Calculated properties

| Formula | Case | Functional | Remark | ¹⁷O Fermi contact term [MHz] | Anisotropic part b of the ¹⁷O hyperfine interaction (A∥ = a_iso + 2b) [MHz] |
|---|---|---|---|---|---|
| corundum (alumina) | Zn_Al-C_Al pair, charge +3, spin 3/2, about C3 symmetry, nucleus: O with 4 Al at 1.87 to 2.00 Å, 2.28 Å from the atom with the most spin, mean of 3 alike | r2SCAN on HSE06 geometries | a state with opposed spins is lower; the ground state is unsure; in a test radical the isotropic part was over 25% off the all-electron value | -12.0 | -9.68 |